Simulation summary

monoclinic nickel palladium selenide NiPdSe4 [P2/m, no. 10] was studied in HSE06, where its calculated 1L band gap equals 0.67 eV.
monoclinic Mg2P2Se6 [C2/m, no. 12] was studied in HSE06, where its calculated 1L band gap equals 3.02 eV.